Calculated properties

When the point defect Fe_{Pt} (next to 12 Pt) in MgPt7 [Fm-3m, No. 225] (14.3% Fe doping) is calculated with LDA, the average DOS within approximately ±0.4 eV of the Fermi level is 0.858 states/eV per atom, the spin polarisation near the Fermi level is -12.65 %, the total spin moment per cell is 3.886 μ_B and the maximum site-projected spin moment is 3.111 μ_B.
We ran rMS-RPBEl on WMn2Pt9 [P4/mmm, No. 123] and found that its average DOS within approximately ±0.4 eV of the Fermi level is 0.706 states/eV per atom, its spin polarisation near the Fermi level is 24.75 % and its maximum site-projected spin moment is 4.109 μ_B.
When the point defect Zr_{Sr} in SrCa7 [Fm-3m, No. 225] (1/4 substitution) is calculated with HSE06, the average DOS within approximately ±0.4 eV of the Fermi level is 0.984 states/eV per atom.
We ran PBEsol on the point defect Li_{Pd} in Fe2RhPd [P4/mmm, No. 123] (1/8 substitution) and found that its average DOS within approximately ±0.4 eV of the Fermi level is 0.888 states/eV per atom, its total spin moment per cell is 0.000 μ_B and its maximum site-projected spin moment is 2.833 μ_B.
When Pd2Sn4Sb [R-3m, No. 166] is calculated with r²SCAN, the average DOS within approximately ±0.4 eV of the Fermi level is 0.425 states/eV per atom.
We ran SOGGA on InAu2Sb [Pm] and found that its average DOS within approximately ±0.4 eV of the Fermi level is 0.406 states/eV per atom.
When Pd3Al [P4/mbm, No. 127] is calculated with HSE06, the average DOS within approximately ±0.4 eV of the Fermi level is 0.319 states/eV per atom.
When the point defect In_{Sc} (8-fold site) in Sc5Si3 [P63/mcm, No. 193] (1/30 substitution) is calculated with HSEsol, the average DOS within approximately ±0.4 eV of the Fermi level is 0.428 states/eV per atom.